Calculations on LaPdSb$_2$ (P4/nmm) (after r2SCAN structural relaxation) with PBEsol + Boltzmann transport with a constant mean free path (remark: the same calculation in r2SCAN missed its lab check; without dispersion, so weakly bound layers or chains may lie too far apart; the mean Hall coefficient's sign depends on the scattering that is assumed; so anisotropic that a polycrystal's value can lie far from the mean) yield an ordinary weak-field Hall coefficient at 295 K (negative if electron-like) (field along a) of 4.57 ×10⁻¹⁰ m³/C, an ordinary weak-field Hall coefficient at 295 K (negative if electron-like) (field along c) of 0.806 ×10⁻¹⁰ m³/C and an ordinary weak-field Hall coefficient at 295 K (negative if electron-like) (averaged over directions) of 3.31 ×10⁻¹⁰ m³/C. With r2SCAN on r2SCAN+rVV10 geometries, we obtain for the reaction Si-N + H2O → Si-OH + H-N of one molecule with one Si-N bond in Si-rich a-SiN:H with 13 at.% H (Si$_{52}$N$_{56}$H$_{16}$ model) (at one 1.75 Å bond picked for a low transition state, with the attacked Si bonded to 3 N and 1 Si, and the leaving N to 1 H and 2 Si at angles of 109° and 123° to the bond) (remark: barely checked against measurements; the glass is a bond-switching model; probably about 0.2 eV too low, to judge by coupled cluster on molecules; the attacked bond doesn't fully break) a transition-state energy (relative to the free gas and the empty glass) of 0.20 eV and an activation barrier (from the molecule's lowest state beside the bond) of 0.55 eV. With HISS, we obtain for a N vacancy defect (Vac$_{N}$) in beta-Si$_3$N$_4$ (3-coordinate N site, mean N–Si bond length 1.74 Å, spin-only moments 0 μB (charge -1) and 1 μB (charge -2), charge -2 in a higher-lying local minimum) (remark: such values missed their lab check) a relaxation energy (charge -1, from the geometry of charge -2) of 0.96 eV, a Huang Rhys factor (charge -1, from the geometry of charge -2) of 14, an effective phonon energy (charge -1, along the -1/-2 configuration coordinate) of 61 meV, a relaxation energy (charge -2, from the geometry of charge -1) of 0.84 eV, a Huang Rhys factor (charge -2, from the geometry of charge -1) of 13 and an effective phonon energy (charge -2, along the -1/-2 configuration coordinate) of 57 meV. Calculations on the loss of one F atom from adsorbed MoF$_3$ to the Mo(110) surface, leaving MoF$_2$* and F* with rev-vdW-DF2 (remark: this method missed its lab check) yield an activation barrier from the adsorbed reactant of 0.35 eV. Calculations on an O vacancy in a stack of amorphous HfO2 between Pt(111) electrodes (5.6 Å from the electrode's outer plane at interface 1, in the amorphous HfO2, at a site bonded to 3 Hf, 9.9×10¹³ per cm²) with HSE06 (remark: one site in one model; only metastable here; run without spin) yield a charge state at the electrode's Fermi level of 2 e, a number of Bader electrons that the electrode gains from the defect of 0.92 and a shortest distance across the vacancy, Hf-Hf of 3.36 Å. Calculations on the etch step (*O)SiF3 + H2O(g) → *OH + SiF3(OH)(g) (H2O breaking the last Si-O back bond; once the site has reacted with 1 HF) on amorphous SiO$_2$ (4.1 OH/nm²) (starting geometry around one Si atom: Si-F bonds of 1.56, 1.57 and 1.57 Å, Si-O bond of 1.59 Å, in a cell of 1.45 nm²) with r2SCAN+rVV10 (remark: not checked against measurements; one patch of a glass that a learned potential made; one site of one small amorphous model; the surface is metastable, as it has a lower form) yield an adsorption energy before reaction (negative if bound) of -0.81 eV, a reaction energy (from the separated reactants to the separated products) of 0.33 eV, a reaction energy (from the separated reactants to the separated products, at the best site found) of 0.20 eV, a reaction energy (from the separated reactants to the adsorbed products, before desorption) of -0.63 eV and a desorption energy of the gaseous product of 0.96 eV. With HSE06 on r2SCAN geometries, we obtain for an O atom (bonded to 1 In, 1 Ga and 2 Zn; to 1 Ga and 2 Zn without the defect; 3.41 Å from the defect) at interstitial H (charge +1; as a hydroxyl; nearest metals Zn at 2.3 Å, Zn at 2.4 Å, Ga at 2.5 Å, In at 2.9 Å and In at 2.9 Å) in In-Ga-Zn oxide (amorphous, 2:1:3 metal atomic ratio) (remark: such values missed their lab check; a learned potential made the glass) a quadrupole coupling C_Q of ¹⁷O of -2.76 MHz. Calculations on anatase TiO2 with 4 Ga for Ti and 4 Ta for Ti in 8 formula units (lowest arrangement found, stress-free, space group P2/c, the ideal anatase cell's axes a ≤ b, single domain at 0 K and fixed strain) with LDA (remark: the same calculation in r2SCAN+rVV10 missed its lab check) yield a mean static permittivity of 14.3, a static permittivity along a of 14.5, a static permittivity along b of 14.5 and a static permittivity along c of 13.7. Calculations on an O atom (bonded to 4 Zn; to 3 Zn without the defect; 3.21 Å from the defect) at interstitial H (charge -1; as a hydroxyl; nearest metals In at 2.5 Å, Zn at 2.7 Å, Zn at 2.7 Å, Zn at 2.7 Å and Zn at 2.7 Å) in In-Ga-Zn oxide (amorphous, 1:1:4 metal atomic ratio) with r2SCAN (remark: not checked against measurements; a learned potential made the glass; metals trap two of the electrons, and in HSE06 such forms are almost never as stable as charge +1; includes a lasting rearrangement of the glass; without the cell's charged background, about 0.2 eV higher per unit of positive charge; with the core hole its sign may differ) yield an initial-state O 1s binding-energy shift (relative to its element's mean in the defect-free film) of -0.58 eV and an initial-state O 1s binding-energy shift (relative to the same atom without the defect) of -0.07 eV. With r2SCAN + transition-state theory with r2SCAN vibrations, we obtain for the Nb vacancy on Al-terminated D022 Al3Nb(110) (non-reconstructed surface, lowest-γ termination) (remark: this method missed its lab check on pure metals' adatoms; a lower path may exist; may include the magnetism of the slab's underside; uses lower magnetic states in which it wasn't relaxed; an unusually large prefactor, for which the harmonic approximation is untested) a log10 of the defect's own diffusion coefficient in cm²/s at 300 °C (across [-110]) of -38.7, a log10 of the surface mass-transport diffusivity δD in cm³/s at 100 °C (across [-110], stoichiometric crystal) of -97.1, a log10 of the surface mass-transport diffusivity δD in cm³/s at 300 °C (across [-110], stoichiometric crystal) of -64.8 and a log10 of the surface mass-transport diffusivity δD in cm³/s at 400 °C (across [-110], stoichiometric crystal) of -55.9. With r2SCAN+rVV10, we obtain for antipolar orthorhombic (Pbca) HfO2 with Y on 12.5% of the cation sites and compensating vacancies on 3.12% of the O sites, with the dopants filling adjacent cation planes in turn, normal to the polar phase's a axis (relaxed lattice, Hf$_{28}$Y$_4$O$_{62}$ simulation cell) a shortest edge of the pseudocubic cell of 5.053 Å, a middle edge of the pseudocubic cell of 5.093 Å and a longest edge of the pseudocubic cell of 5.233 Å. Calculations on Na single atom on defective free-standing 1H-WSe$_2$ monolayer with a four-atom vacancy (1 W + 3 neighbouring Se) cut from the upper side (at the highest point of the minimum-energy path through the sheet) with r2SCAN+rVV10 yield a height above the sheet's mid-plane of -0.57 Å, a Bader charge of Na of 0.81 e, a Hirshfeld moment of Na of 0.01 μB, a net spin moment of 1 μB, a shortest Na-Se distance of 2.63 Å and a shortest Na-W distance of 3.17 Å.